First-principles data

Q: What does HSE06 on r²SCAN geometries give for Si-doped GaN (P63mc, 6.25% of Ga sites substituted, 2.7×10²¹ cm⁻³) (periodic array of neutral dopants, at the undoped r2SCAN lattice, no spin-orbit coupling) (remark: this method missed its lab check)?
A: The optical effective mass of the electrons is 0.608 m_e and the unscreened plasma energy is 2.50 eV.

Q: What does r²SCAN+rVV10 with PBEsol's Born charges and ε∞ give for rutile TiO₂ ((101) film strained 50% of the way to the lattice of IrO2, space group P21/c, the ideal rutile cell's axes, single domain at 0 K and fixed strain) (remark: this method missed its lab check; functionals disagree over twofold along one direction; undoped rutile TiO2 comes out much too soft)?
A: The lowest principal static permittivity is 206, the middle principal static permittivity is 260 and the highest principal static permittivity is 373.

Task: estimate the r2SCAN result for an In atom (neighbours O at 2.07, 2.13, 2.13, 2.17 and 2.17 Å; nearest metal Ga at 2.98 Å; 4.66 Å from the defect) at an O vacancy holding one H (charge 0; as H on metal; the missing O was bonded to 2 Ga and 1 Zn; nearest metals Zn at 1.7 Å, Ga at 1.7 Å, Ga at 2.7 Å, Ga at 3.6 Å and In at 3.8 Å) in a-InGaZnO₄ (low density, 4.75 g/cc) (remark: a learned potential made the glass; it may ionize in a larger cell; this form is never the stable one in HSE06).
Answer: net s spin on the atom (in its PAW sphere) 0.004 electrons, net p spin on the atom (in its PAW sphere) -0.001 electrons and net d spin on the atom (in its PAW sphere) 0.000 electrons

Q: What does PBEsol at r²SCAN's lattice give for a H interstitial adjacent to P incorporated on the Si sublattice (Hᵢ–P_Si) in Si₂N₂O (Cmc2₁, #36) (charge -2, C1 symmetry) (remark: may depend on the cell's size and k-points)?
A: The bond length H-N (at the defect) is 1.129 Å and the distance H···O (to the nearest acceptor that the defect's H faces) is 1.483 Å.

Q: What does HSE06 on r²SCAN+rVV10 geometries give for Pca2_1 HfO₂:(La,Ti) with 12.5% La and 6.25% Ti on the cation sublattice and 3.12% charge-compensating V_O on the O sublattice (stress-free, one quasi-random Hf26La4Ti2O62 cell, lowest unconstrained path found for polarization reversal in 32 formula units) (remark: not checked against measurements; the polar phase is strongly distorted; its saddle is one of uniform reversal)?
A: The switching barrier is 23.2 meV per formula unit.

Task: estimate the transition-state theory on r²SCAN+rVV10 result for stepped Cu(100) with a close-packed step and a single Cu adatom (remark: this method missed its lab check on barriers).
Answer: rate per path of descending the step by a hop (25 °C) 0.0025 s⁻¹, rate per path of descending the step by a hop (100 °C) 2.8 s⁻¹, rate per path of descending the step by a hop (250 °C) 8600 s⁻¹ and rate per path of descending the step by a hop (400 °C) 730000 s⁻¹

Q: What does optB88-vdW//rev-vdW-DF2 give for the reaction Ti(N(CH3)2)4(g) + 1/2 [AlI3]2(g) + 3/2 H2(g) → TiAl(s) + 2 HN(CH3)2(g) + 2 CH3NCH2(g) + 3 HI(g) (remark: this method missed its lab check, putting depositions too far uphill)?
A: The electronic reaction energy is 7.03 eV, the reaction free energy with each gas at 1 bar (200 °C) is 3.94 eV, the reaction free energy with each gas at 1 bar (300 °C) is 3.35 eV and the reaction free energy with each gas at 1 bar (400 °C) is 2.77 eV.

Q: What does HSE06 (partly with r²SCAN force constants) + T-matrix and Boltzmann transport give for substitutional F (F_Si) in diamond cubic Si (Fd3̄m, #227) (charge +1, F relaxed off the site, no free-carrier scattering, 1e20 defects/cm³) (remark: the same calculation in r2SCAN missed its lab check on dopants that give free carriers; from a small supercell, whose images affect the defect strongly; rough, as an atom is too loosely held to be harmonic; rough, as it relaxed to another structure than r2SCAN's; that move may be an artifact of one k-point; rough, as its distortion may be an artifact of one k-point)?
A: The lattice thermal conductivity at 300 K (with only the defect's mass change) is 166 W/(m K) and the lattice thermal conductivity at 300 K (with only the defect's force-constant change) is 31.2 W/(m K).

Task: estimate the PBE0-D3(BJ)/SMD//B3LYP-D4 result for the aqueous cleavage of the Ge-O bond of Ge(OGeH3)(OH)2-OGeH3 (a cluster model of GeO2) by water (3 further explicit waters, in pure water, associative path) (remark: this method missed its lab check; in ωB97M-V/SMD it lies below a neighboring minimum, so is no barrier from that side).
Answer: Gibbs energy of the first transition state relative to the separated reactants (Ge-O forms, 25 °C) 35.2 kJ/mol, Gibbs energy of the second transition state relative to the separated reactants (2 H transfers, 25 °C) 55.9 kJ/mol and Gibbs energy of the third transition state relative to the separated reactants (H transfer, 25 °C) 58.1 kJ/mol

Q: What does PBEsol give for Si substituting for Mo at the Σ9 (114)[1-10] symmetric tilt grain boundary in bcc Mo (one Si atom per 0.21 nm² of boundary, pulled along its normal at 0 K with the lateral lattice held, 36-site bicrystal 4.5 Å across at its narrowest with boundaries 14 Å apart) (remark: not checked against measurements; too small to tell from the scatter between runs)?
A: The change in the ideal tensile strength from the clean boundary's is -7.4 %.

Q: What does LDA give for perovskite-type SrTiO₃ in which hafnium replaces 1 of the titanium atoms in 4 formula units ((001) film at +1% biaxial strain, space group P1, pseudocubic axes a ≤ b, single domain at 0 K and fixed strain) (remark: the same calculation in r2SCAN+rVV10 missed its lab check; for one orientation of the dopants; the cell is polar, so this may be a frozen ferroelectric's response; omits the quantum motion that keeps real SrTiO3 non-polar)?
A: The lowest principal static permittivity is 64.7, the middle principal static permittivity is 68.7 and the highest principal static permittivity is 80.7.

Task: estimate the rev-vdW-DF2 result for one C atom filling a monovacancy 4.5 Å beneath the Ti(0001) surface (C relaxes off the site) (remark: magnetic, but relaxed without spin; metastable, as a structure with a displaced host atom lies over 1 eV lower).
Answer: height of C above the clean surface's top atoms -5.60 Å, displacement of C from the lattice site 1.94 Å, distance from C to the nearest Ti 2.05 Å, Bader charge of C -1.80 e and largest displacement of a host atom 0.14 Å

Task: estimate the r²SCAN on r²SCAN+rVV10 geometries result for a free-standing (001) film of 6 cation layers cut from brookite (Pbca) TiO2 (indexed on a 9.2 × 5.4 × 5.1 Å cell, with 7 H2O taken up on each face per 50 Å² cell) (remark: not checked against measurements; some molecules are loosely bound and turn easily; sensitive to the arrangement of H).
Answer: magnitude of the difference between its faces' vacuum levels 0.01 eV

Task: estimate the HSE06 on r²SCAN+rVV10 geometries result for antipolar Pbca-ZrO₂ with 6.25% of the host cations replaced by scandium and 1.56% of the oxygen sites left vacant to compensate (clamped to the polar phase's (001) plane at +3% biaxial strain, in its own lowest orientation, one quasi-random Zr30Sc2O63 cell) (remark: not checked against measurements).
Answer: energy relative to the polar Pca21 film -10.3 meV per formula unit

Task: estimate the ωB97M-V//ωB97X-D3(BJ) result for the gas-phase ion-pair formation e⁻ + MoO(OMe) → Mo(OMe)⁺ + O⁻ + e⁻ (remark: not checked against measurements; unsure, as CCSD(T) disagrees).
Answer: thermochemical threshold energy at 0 K 12.24 eV

Q: What does LAK on r²SCAN geometries give for an O atom (bonded to 3 In and 1 Ga; 3.62 Å from the defect) at interstitial H (charge +1; as a hydroxyl; nearest metals In at 2.5 Å, In at 2.6 Å, In at 2.8 Å, Ga at 3.1 Å and In at 3.1 Å) in amorphous mixed oxide of indium, gallium and zinc in the atomic proportions 4:1:1 (remark: such values missed their lab check; a learned potential made the glass)?
A: The quadrupole coupling C_Q of ¹⁷O is 2.44 MHz.

Task: estimate the LDA result for Al₀.₇₅Sc₀.₂₅N (wurtzite), Ti content 12.5% of cation sites, compensating cation vacancies 4.17% of cation sites (stress-free, one quasi-random Al28Sc12Ti6N48 cell, single domain) (remark: the same calculation in r2SCAN+rVV10 missed its lab check; uncertain, as one strain is very soft).
Answer: piezoelectric constant d31 -124.9 pm/V and piezoelectric constant d15 -1.0 pm/V

Q: What does optB86b-vdW give for an anti-aligned SnS₂ bilayer in the AbC AcB registry (at +4% biaxial strain, sites lettered from the bottom, anions in capitals) (remark: not checked against measurements)?
A: The electrostatic potential step (vacuum above minus below) is 34.0 mV, the interlayer shear mode of rigid layers is 23.0 cm-1, the interlayer breathing mode of rigid layers is 33.5 cm-1 and the mean electrostatic potential at the upper layer's atoms minus the lower's is 33.4 mV.

Task: estimate the HISS result for O vacancy with added H near the amorphous Al₂O₃/amorphous InGaZn₄O₇ interface (0.2 Å into the amorphous InGaZn4O7 from interface 2) (remark: one site in one model; a lower structure may be missing; the passivant doesn't stay bonded at the defect; includes a wider rearrangement of the stack; not checked against measurements).
Answer: passivation reaction energy (negative if exothermic) exchanging atoms with H2 molecules (Fermi level at mid-gap of amorphous InGaZn4O7) -2.29 eV

Q: What does r²SCAN+rVV10 give for the band of the wag of CH2 bonded to two C (one mode per cell) at the reacting site after the step O-H* + Si(nPr)(OMe)3 → O-Si(nPr)(OMe)2* + MeOH on α-cristobalite SiO2(101) with 4.9 single silanols per nm² (1.6 nm² cell) (remark: such values missed their lab check in r2SCAN+rVV10; the product may have lower forms)?
A: The harmonic wavenumber is 1359 cm-1.

Task: estimate the HSE06-D3(BJ)//r²SCAN+rVV10 result for the reaction GeH4(g) → GeH3* + H* (dissociative adsorption) at the two atoms of one dimer (bare Si and bare Si) on clean Si(001)-(2×1) with one Sb atom in the nearest equivalent top-layer site not bonded to the reaction site (2.36 nm² cell) (remark: not checked against measurements).
Answer: adsorption energy before reaction (negative if bound) -0.51 eV and reaction energy (from the separated reactants to the product) -2.53 eV

Task: estimate the HSE06 (partly with r²SCAN force constants) + T-matrix and Boltzmann transport result for Bi incorporated on the Ge sublattice (Bi_Ge) in zinc-blende GeSi (ordered model, charge +1, no free-carrier scattering, 1e20 defects/cm³) (remark: the same calculation in r2SCAN missed its lab check on dopants that give free carriers; the real, disordered material conducts heat much less well).
Answer: mean phonon-defect scattering rate from the mass change alone (0.5 THz) 0.036 ns⁻¹, mean phonon-defect scattering rate from the mass change alone (1 THz) 0.77 ns⁻¹, mean phonon-defect scattering rate from the mass change alone (1.5 THz) 7.8 ns⁻¹, mean phonon-defect scattering rate from the mass change alone (2 THz) 110 ns⁻¹, mean phonon-defect scattering rate from the mass change alone (3 THz) 56 ns⁻¹ and mean phonon-defect scattering rate from the mass change alone (4 THz) 39 ns⁻¹

Q: What does B3LYP-D4/C-PCM with no outer waters give for the [Cu(C₂H₈N₂)(H₂O)]⁺ cation in water (distorted trigonal planar, singlet, ligand bound by 2 amine N; ligand, in any protonation state: ethylenediamine)?
A: The O-H bond length of the most positive H is 0.971 Å, the zero-point energy is 362.5 kJ/mol and the coordination number of Cu is 3.

Task: estimate the ωB97X-D3(BJ) result for the TS of the silylation RhCl(PF₃)₂(g) + SiH₄(g) → Rh(SiH₃)(PF₃)₂(g) + HCl(g) (singlet path).
Answer: H-Cl distance (forming bond) 1.48 Å and H-Cl Mayer bond order (forming bond) 0.53

Task: estimate the r²SCAN-D4/SMD//B3LYP-D4 with no outer waters result for the aqueous conversion of [Cu(H2PO2)(H2O)5]⁺ (octahedral, doublet, ligand bound by 1 O) to [Cu(H2PO2)(H2O)3]⁺ (square planar, doublet, ligand bound by 1 O) (balanced by liquid water; ligand, in any protonation state: hypophosphite) (remark: not checked against measurements).
Answer: standard Gibbs energy change at 25 °C 16.4 kJ/mol

Task: estimate the PBEsol + a wind-force scattering model result for the jump of one matrix nickel atom into an adjacent vacant nickel site in Ni₃Si (Pm3̄m, #221) (2.45 Å jump with fractional vector 0.5, 0, 0.5) (remark: the same calculation in r2SCAN missed its lab check; may be far off, as the crystal has few carriers; not relaxed in its magnetic state; its sign is often wrong in transition metals).
Answer: electron-wind coefficient K, the wind's effective charge times the resistivity (negative if pushed along the electron flow) (current along the jump) -71 μΩ cm

Task: estimate the r²SCAN+rVV10 result for atomic N on the hydroxylated monoclinic HfO₂(001) surface carrying 7.6 bridging OH groups per nm² (coverage 0.95 per nm²) (remark: a bond of the surface opens).
Answer: shortest bond from adsorbate N to surface Hf 2.13 Å, shortest bond from adsorbate N to surface O 1.34 Å and shortest hydrogen bond (O-H···N, from the surface's H to the acceptor) 2.33 Å

Task: estimate the PBE0-D3(BJ)//ωB97X-D3(BJ) result for dissociative ionization of gaseous SiH₂Cl into SiH₂ + Cl⁺ + 2 e⁻ by electron impact (remark: not checked against measurements).
Answer: thermochemical threshold energy at 0 K 16.86 eV

Task: estimate the CCSD(T)//ωB97X-D3(BJ) result for the gas-phase dissociative ionization e⁻ + BCl(NMe3) → B(NMe3)⁺ + Cl + 2 e⁻ (remark: not checked against measurements).
Answer: thermochemical threshold energy at 0 K 9.95 eV

Q: What does scalar-relativistic r²SCAN give for a pair of neutral Co and Ru atoms in vacuum (lowest electronic state found, spin-unrestricted)?
A: The expectation value of S² (0.7 Å apart) is 3.79, the expectation value of S² (0.8 Å apart) is 3.83, the expectation value of S² (0.9 Å apart) is 3.92, the expectation value of S² (1 Å apart) is 0.88, the expectation value of S² (1.1 Å apart) is 0.94 and the expectation value of S² (1.2 Å apart) is 0.94.

Task: estimate the r2SCAN result for lanthanum and scandium co-doped monoclinic Hf₀.₅Zr₀.₅O₂ (P21/c) on 3.12% and 3.12% of cation sites respectively, with 1.56% of O sites vacant for charge compensation (stress-free, one quasi-random Hf15Zr15LaScO63 cell).
Answer: mean static permittivity (at fixed strain) 19.3, lowest principal static permittivity (at fixed strain) 16.3, middle principal static permittivity (at fixed strain) 20.3 and highest principal static permittivity (at fixed strain) 21.4

Task: estimate the r²SCAN+rVV10//rev-vdW-DF2 result for H loss from cyclic C(CHCH₃)CCCHCH* to cyclic C(CHCH₂)CCCHCH* and adsorbed H on Si-terminated NiSi₂(111) (remark: not checked against measurements).
Answer: reaction energy (each species adsorbed separately) 0.19 eV